First-principles data

According to r2SCAN on HSE06 geometries, the titanium interstitial in Si (elemental silicon) (charge +2, spin 1, about C3v symmetry, nucleus: Ti with 10 Si at 2.48 to 2.81 Å, part of the defect and with the most spin) has a net spin on the atom (in its Voronoi cell) of 1.234 electrons. At the HSE level, a vacancy of C next to a vacancy of Si in 3C-SiC in F-43m (3C polytype, charge +1, spin 3/2, about C3v symmetry, nucleus: Si with 4 C at 1.85 to 1.89 Å, 1.85 Å from the atom with the most spin, mean of 3 alike) (remark: a state with opposed spins is lower; not HSE06's ground state) shows a net spin on the atom (in its Voronoi cell) of 0.009 electrons, a net s spin on the atom (in its PAW sphere) of -0.004 electrons, a net p spin on the atom (in its PAW sphere) of -0.009 electrons and a net d spin on the atom (in its PAW sphere) of 0.011 electrons. At the r2SCAN on HSE06 geometries level, a carbon-on-oxygen substitution in o-hafnium(IV) oxide in Pca21 (charge +1, spin 1/2, on the O site with 4 Hf at a mean 2.18 Å, about C1 symmetry, nucleus: Hf with 7 O at 2.04 to 2.25 Å, 4.52 Å from the atom with the most spin) (remark: the electron may be partly the host's own) shows a net spin on the atom (in its Voronoi cell) of 0.005 electrons.